Computed values

Formula, System, Method, Remark, Result
an isolated pair of neutral Mg and Cs atoms, "lowest electronic state found, classical scattering by the repulsive part of the potential, by centre-of-mass energy", scalar-relativistic LDA, not checked against measurements, σ_m at 100 eV 4.29 Å²; σ_m at 300 eV 2.38 Å²; σ_m at 1000 eV 1.18 Å²; σ_m at 3000 eV 0.554 Å²
isolated neutral V–Xe diatomic system, "lowest state found, classical two-body scattering using the repulsive portion of V(R), COM collision energy", scalar-relativistic LDA, not checked against measurements, σ_m at 100 eV 4.77 Å²; σ_m at 300 eV 2.90 Å²; σ_m at 1000 eV 1.49 Å²; σ_m at 3000 eV 0.770 Å²
isolated neutral Cu–I diatomic system, "lowest state found, classical two-body scattering using the repulsive portion of V(R), COM collision energy", scalar-relativistic Hartree-Fock, not checked against measurements, σ_m at 100 eV 4.37 Å²; σ_m at 300 eV 2.83 Å²; σ_m at 1000 eV 1.59 Å²; σ_m at 3000 eV 0.833 Å²
isolated neutral As–Sr diatomic system, "lowest state found, classical two-body scattering using the repulsive portion of V(R), COM collision energy", scalar-relativistic ωB97M-V, not checked against measurements, σ_m at 100 eV 4.60 Å²; σ_m at 300 eV 2.76 Å²; σ_m at 1000 eV 1.46 Å²; σ_m at 3000 eV 0.771 Å²
an isolated pair of neutral C and Ba atoms, "lowest electronic state found, classical scattering by the repulsive part of the potential, by centre-of-mass energy", scalar-relativistic PBE0, not checked against measurements, σ_m at 100 eV 3.01 Å²; σ_m at 300 eV 1.73 Å²; σ_m at 1000 eV 0.808 Å²; σ_m at 3000 eV 0.352 Å²
isolated neutral Mg–Sn diatomic system, "lowest state found, classical two-body scattering using the repulsive portion of V(R), COM collision energy", scalar-relativistic MP2, "not checked against measurements; less sure, as one determinant describes the pair poorly", σ_m at 300 eV 2.27 Å²; σ_m at 1000 eV 1.12 Å²; σ_m at 3000 eV 0.530 Å²
isolated neutral Ne–Cl diatomic system, "lowest state found, classical two-body scattering using the repulsive portion of V(R), COM collision energy", scalar-relativistic MP2, not checked against measurements, σ_m at 100 eV 2.31 Å²; σ_m at 300 eV 1.31 Å²
an isolated pair of neutral Br and Au atoms, "lowest electronic state found, classical scattering by the repulsive part of the potential, by centre-of-mass energy", scalar-relativistic MP2, "not checked against measurements; less sure, as one determinant describes the pair poorly", σ_m at 1000 eV 1.87 Å²; σ_m at 3000 eV 1.03 Å²
isolated neutral Ag–I diatomic system, "lowest state found, classical two-body scattering using the repulsive portion of V(R), COM collision energy", scalar-relativistic CCSD(T), not checked against measurements, σ_m at 100 eV 5.38 Å²
isolated neutral Na–Hg diatomic system, "lowest state found, classical two-body scattering using the repulsive portion of V(R), COM collision energy", scalar-relativistic LDA, not checked against measurements, σ_m at 100 eV 3.88 Å²; σ_m at 300 eV 2.31 Å²; σ_m at 1000 eV 1.19 Å²; σ_m at 3000 eV 0.590 Å²
isolated neutral N–In diatomic system, "lowest state found, classical two-body scattering using the repulsive portion of V(R), COM collision energy", scalar-relativistic PBE0, not checked against measurements, σ_m at 100 eV 2.79 Å²; σ_m at 300 eV 1.63 Å²; σ_m at 1000 eV 0.811 Å²; σ_m at 3000 eV 0.362 Å²
an isolated pair of neutral Sn and Ta atoms, "lowest electronic state found, classical scattering by the repulsive part of the potential, by centre-of-mass energy", scalar-relativistic PBE0, not checked against measurements, σ_m at 100 eV 5.54 Å²; σ_m at 300 eV 3.57 Å²; σ_m at 1000 eV 2.05 Å²; σ_m at 3000 eV 1.15 Å²
isolated neutral Cd–Ir diatomic system, "lowest state found, classical two-body scattering using the repulsive portion of V(R), COM collision energy", scalar-relativistic MP2, not checked against measurements, σ_m at 100 eV 5.49 Å²; σ_m at 300 eV 3.59 Å²
an isolated pair of neutral C and Rb atoms, "lowest electronic state found, classical scattering by the repulsive part of the potential, by centre-of-mass energy", scalar-relativistic r²SCAN, not checked against measurements, σ_m at 100 eV 2.59 Å²; σ_m at 300 eV 1.45 Å²; σ_m at 1000 eV 0.645 Å²; σ_m at 3000 eV 0.274 Å²
isolated neutral Ca–Y diatomic system, "lowest state found, classical two-body scattering using the repulsive portion of V(R), COM collision energy", scalar-relativistic Hartree-Fock, not checked against measurements, σ_m at 100 eV 4.49 Å²; σ_m at 300 eV 2.59 Å²; σ_m at 1000 eV 1.28 Å²; σ_m at 3000 eV 0.613 Å²
an isolated pair of neutral Be and Ru atoms, "lowest electronic state found, classical scattering by the repulsive part of the potential, by centre-of-mass energy", scalar-relativistic ωB97M-V, not checked against measurements, σ_m at 100 eV 2.13 Å²; σ_m at 300 eV 1.19 Å²; σ_m at 1000 eV 0.534 Å²; σ_m at 3000 eV 0.223 Å²